Computed values

When the bound B–vacancy pair, with the vacancy on the Al site, in Ta2AlC (space group P6_3/mmc) is calculated with r2SCAN+rVV10 on rescaled r2SCAN geometries (remark: not checked against measurements; the lowest interstitial has a host atom off its site, which may take a high barrier to reach; in the undisturbed crystal it would dissolve less, bind to vacancies more strongly and perhaps move faster), the log10 of the vacancy-to-host-atom ratio at which half of the boron is trapped at 100 °C is -20.5, the log10 of the vacancy-to-host-atom ratio at which half of the boron is trapped at 400 °C is -12.0 and the log10 of the vacancy-to-host-atom ratio at which half of the boron is trapped at 800 °C is -8.1.
We ran PBEsol on rescaled r2SCAN geometries on the bound B–vacancy pair, with the vacancy on the Co site, in cobalt monosilicide (space group P2_13) (remark: not checked against measurements) and found that its log10 of the vacancy-to-host-atom ratio at which half of the boron is trapped at 100 °C is -9.3, its log10 of the vacancy-to-host-atom ratio at which half of the boron is trapped at 400 °C is -5.8 and its log10 of the vacancy-to-host-atom ratio at which half of the boron is trapped at 800 °C is -4.1.
When the bound B–vacancy pair, with the vacancy on the Ta site, in Ta4N5 (space group I4/m) is calculated with r2SCAN meta-GGA (remark: not checked against measurements), the log10 of the vacancy-to-host-atom ratio at which half of the boron is trapped at 100 °C is -28.3, the log10 of the vacancy-to-host-atom ratio at which half of the boron is trapped at 400 °C is -15.8 and the log10 of the vacancy-to-host-atom ratio at which half of the boron is trapped at 800 °C is -10.1.
We ran r2SCAN+rVV10 on rescaled r2SCAN geometries on the B–vacancy complex in tantalum (space group P4_2/mnm) (energetically preferred site on the Ta sublattice) (remark: not checked against measurements) and found that its log10 of the vacancy-to-host-atom ratio at which half of the boron is trapped at 100 °C is -27.5, its log10 of the vacancy-to-host-atom ratio at which half of the boron is trapped at 400 °C is -15.9 and its log10 of the vacancy-to-host-atom ratio at which half of the boron is trapped at 800 °C is -10.6.
We ran r2SCAN meta-GGA on the bound B–vacancy pair, with the vacancy on the Ti site, in Ti2AlN (space group P6_3/mmc) (remark: not checked against measurements) and found that its log10 of the vacancy-to-host-atom ratio at which half of the boron is trapped at 100 °C is -5.1, its log10 of the vacancy-to-host-atom ratio at which half of the boron is trapped at 400 °C is -3.5 and its log10 of the vacancy-to-host-atom ratio at which half of the boron is trapped at 800 °C is -2.8.